Simulation summary

When Na3YBr6 (P21/c) is calculated with DFT (r2SCAN), the shear modulus is 9 GPa and the Young's modulus is 23 GPa. We ran DFT (r2SCAN) on TiWFe2B2 (P-62m, no. 189) (spin-unpolarized) and found that its shear modulus is 172 GPa and its Young's modulus is 428 GPa. When ilmenite-type NiMnO3 is calculated with DFT-PBE, the shear modulus is 98 GPa and the Young's modulus is 252 GPa. When CsCrF5 (Pnma, no. 62) is calculated with r²SCAN+rVV10, the shear modulus is 13 GPa and the Young's modulus is 33 GPa. When CeZnF6 (R-3, no. 148) is calculated with r²SCAN+U, the shear modulus is 16.4 GPa and the Young's modulus is 33 GPa. We ran DFT (r2SCAN) on AgMgVO4 (R-3, no. 148) and found that its shear modulus is 28.7 GPa and its Young's modulus is 78 GPa. When NiAlCrO4 (P2/c, no. 13) is calculated with r²SCAN+U, the shear modulus is 103 GPa and the Young's modulus is 267 GPa. When Li2TiO3 (C2/c, no. 15) is calculated with DFT (r2SCAN), the shear modulus is 98.3 GPa and the Young's modulus is 237 GPa. When EuAcBe2Si2 (P63/mmc, no. 194) is calculated with DFT (r2SCAN), the shear modulus is 62.3 GPa and the Young's modulus is 144 GPa. We ran DFT (r2SCAN) on Sc2TiCrC4 (Immm, no. 71) and found that its shear modulus is 146 GPa and its Young's modulus is 350 GPa. When Heusler DyAg2In is calculated with DFT-PBE, the shear modulus is 24 GPa and the Young's modulus is 65 GPa. When GdPt3 (Pm-3m, no. 221) is calculated with DFT (r2SCAN), the shear modulus is 71 GPa and the Young's modulus is 189 GPa. We ran DFT (r2SCAN) on Li2ZnGe3 (P3m1, no. 156) and found that its shear modulus is 32.8 GPa and its Young's modulus is 83 GPa. We ran r²SCAN+rVV10 on NaHoF4 (P4/mmm, no. 123) and found that its shear modulus is 42.3 GPa and its Young's modulus is 109 GPa. When LaCuBiSb (P4/nmm, no. 129) is calculated with DFT (r2SCAN), the shear modulus is 18 GPa and the Young's modulus is 51 GPa. We ran DFT (r2SCAN) on V2WO6 (P-31m, no. 162) and found that its shear modulus is 126 GPa and its Young's modulus is 327 GPa. When RbTi2HTe2 (P4/mmm) is calculated with r²SCAN+rVV10, the shear modulus is 31.3 GPa and the Young's modulus is 75 GPa. We ran DFT (r2SCAN) on Rb2GeF6 (P-3m1, no. 164) and found that its shear modulus is 15 GPa and its Young's modulus is 39 GPa. When CaCo2B2 (Fddd, no. 70) is calculated with DFT-PBE, the shear modulus is 68.9 GPa and the Young's modulus is 179 GPa. We ran DFT (r2SCAN) on PdRhTe (Pnma, no. 62) and found that its shear modulus is 33 GPa and its Young's modulus is 91 GPa. We ran DFT (r2SCAN) on NaRuSb (P4/nmm, no. 129) and found that its shear modulus is 27 GPa and its Young's modulus is 68 GPa. We ran r²SCAN+rVV10 on Cs2HgFe(CN)6 (Fm-3m) (no spin) and found that its shear modulus is 4 GPa and its Young's modulus is 11.7 GPa. We ran DFT (r2SCAN) on ZrVF6 (Fm-3m) and found that its shear modulus is 36 GPa and its Young's modulus is 94 GPa. When NaCaYF6 (P3, no. 143) is calculated with DFT (r2SCAN), the shear modulus is 48.8 GPa and the Young's modulus is 124 GPa.